DFT results

With DFT-PBE, we obtain for a neutral oxygen-site vacancy (next to 1 Si) in Zr2SiGeO8 in I-4 (24-atom cell, from the pure elements) (remark: doubtful: it includes the strain energy of another functional's geometry) a defect formation energy of 5.6 eV.

Calculations on a neutral silicon-site vacancy (site 2 of 5) in Si7C in Amm2 (32-atom cell, Si-rich) with DFT-r2SCAN yield a defect formation energy of 2.0 eV.

With AM05, we obtain for a neutral Y vacancy in fergusonite YNbO4 in C2/c (24-atom cell, from the pure elements) (remark: doubtful: it includes the strain energy of another functional's geometry) a defect formation energy of 14.8 eV.

Calculations on a neutral niobium-site vacancy in BaSrNb2O6 in P4/mmm (30-atom cell, from the pure elements) with SevenNet-0 (machine-learned potential) yield a defect formation energy of 1.8 eV.

Calculations on a neutral tellurium-site vacancy (site 1 of 7) in Mo4SeTe7 in P3m1 (36-atom cell, from the pure elements) with SevenNet-l3i5 (machine-learned potential) (remark: doubtful: it includes the strain energy of another functional's geometry) yield a defect formation energy of 1.9 eV.

With WC, we obtain for a neutral nitrogen-on-carbon antisite in Nb3CN2 in P-6m2 (24-atom cell, from the pure elements) (remark: doubtful: it includes the strain energy of another functional's geometry) a defect formation energy of -2.6 eV.

With DFT-PBEsol, we obtain for a neutral aluminum interstitial in Ga4Al2P5N in C2 (36-atom cell, from the pure elements) a defect formation energy of 2.5 eV.

Calculations on a neutral molybdenum-site vacancy in LaMo6S8 in R-3 (30-atom cell, from the pure elements) with DFT-PBEsol (remark: doubtful: it includes the strain energy of another functional's geometry) yield a defect formation energy of 2.9 eV.

Calculations on a neutral strontium interstitial in BaSrTi2O6 in R3m (30-atom cell, from the pure elements) with MACE-MPA-0+D3(BJ) (machine-learned potential) yield a defect formation energy of 4.5 eV.

Calculations on a neutral Se vacancy (next to 2 Mo and 1 Ta) in a sheet of TaMoSe4 (36-atom cell, from the pure elements) with PET-MAD-S 1.6 (machine-learned potential) yield a defect formation energy of 3.1 eV.

Calculations on a neutral silicon-site vacancy in Ge3Si in R3m (28-atom cell, Ge-rich) with DFT (LDA) (remark: doubtful: it includes the strain energy of another functional's geometry) yield a defect formation energy of 3.0 eV.

With DFT-r2SCAN, we obtain for a neutral hafnium-on-aluminum antisite (site 1 of 2) in C14 HfAl2 (36-atom cell, Al-rich) a defect formation energy of 3.5 eV.

With DFT-PBEsol, we obtain for a neutral Hf vacancy in HfTiO4 in P21 (24-atom cell, from the pure elements) (remark: doubtful: the run may have ended in a false, metastable or unconverged electronic or spin state) a defect formation energy of 16.0 eV.

Calculations on a neutral oxygen-site vacancy (next to 2 Hf) in Hf3ZrO8 in I-42m (24-atom cell, from the pure elements) with DFT-PBE (remark: doubtful) yield a defect formation energy of 6.1 eV.

Calculations on a neutral hydrogen interstitial defect in NiB in Cmcm (24-atom cell, B-rich) with DFT-PBE (remark: doubtful: it includes the strain energy of another functional's geometry) yield a defect formation energy of 1.7 eV.

Calculations on a neutral hydrogen interstitial defect in Tl2WCl6 in Fm-3m (36-atom cell, from the pure elements) with r2SCAN+SOC yield a defect formation energy of 3.2 eV.